Calculated properties

The recoil ejection of Hf from the surface of reconstructed bare monoclinic HfO2(001), then sulfur-substituted (S for O, 2.8 per 100 Å²) (kick along the outward normal to the Hf atom, which has 4 Hf-O and 2 Hf-S bonds to the surface and lies 1.16 Å below the highest atom, 1.06 nm² cell at 0 K, one trajectory after a recoil of 16.98 eV, the departing fragment being the kicked atoms with any ligands that hung on them, less any that have broken away) was studied in r2SCAN molecular dynamics, where its greatest force pulling the departing fragment back equals 5.90 eV/Å and its rise of the departing fragment at the greatest force equals 0.58 Å.
The recoil ejection of AlF from the surface of rearranged form of amorphous Al2O3 with F, then modified (O replaced by 2 F: 1.8 per nm²) (single trajectory, 13.15 eV kick to the whole AlF group along the outward normal (1 Al-O and 3 Al-F surface bonds, Al 1.46 Å below the topmost atom), 1.11 nm² cell at 0 K, fragment taken as the kicked atoms with the ligands they carried, less any lost on the way) was studied in r2SCAN molecular dynamics (remark: a learned potential made the glass), where its greatest force pulling the departing fragment back equals 6.24 eV/Å and its rise of the departing fragment at the greatest force equals 1.19 Å.